amorphous SiO2 with 4.1 OH per nm², reaction O-H* + O-Al(acac)2* → (O)2Al(acac)* + Hacac (later ligand exchange; following O-H* + Al(acac)3 → O-Al(acac)2* + Hacac; the grafted Al is bonded to one O of the surface), 1.45 nm² cell
functional: r2SCAN+rVV10
remark: one patch of a glass that a learned potential made
TS bond length of the new H-O bond: 1.39 Å
TS bond length of the new Al-O bond: 2.04 Å
saddle-point distance R(O···H) of the bond broken in the reaction: 1.06 Å
interatomic Al-O distance at the TS for the shorter of two bonds that break: 1.84 Å
interatomic Al-O distance at the TS for the longer of two bonds that break: 2.77 Å

hydroxylated (010) surface of β-Ga2O3 with terminal and bridging OH densities of 5.8 and 5.8 nm⁻², respectively, reaction O-H* + O-Ga(OH)2* → (O)2Ga(OH)* + H2O (condensation; following O-H* + GaMe3 → O-GaMe2* + CH4 and then O-GaMe2* + H2O → O-GaMe(OH)* + CH4 and then O-GaMe(OH)* + H2O → O-Ga(OH)2* + CH4; the grafted Ga is bonded to one O and one OH of the surface), 1.37 nm² simulation cell
functional: r2SCAN+rVV10
d(H–O) at the TS (bond formed): 1.30 Å
d(Ga–O) at the TS (bond formed): 1.87 Å
transition-state interatomic distance of the O–H bond broken in the reaction: 1.14 Å
transition-state interatomic distance of the Ga–O bond broken in the reaction: 1.93 Å
lower bound on the imaginary vibrational wavenumber of the transition state: 126 1/cm

(2×1) dimer reconstruction of silicon (100) bearing one chemisorbed hydrogen atom on each dimer atom, reaction Si-H* + B(OEt)3 → Si-B(OEt)2* + EtOH (ligand exchange on a hydrogen-ended surface), computational cell spanning 1.18 nm^2
functional: r2SCAN+rVV10
TS bond length of the new H-O bond: 1.02 Å
TS bond length of the new B-Si bond: 2.82 Å
saddle-point distance R(Si···H) of the bond broken in the reaction: 2.22 Å
saddle-point distance R(B···O) of the bond broken in the reaction: 1.53 Å
lower bound for the imaginary frequency ν‡ at the saddle point: 271 1/cm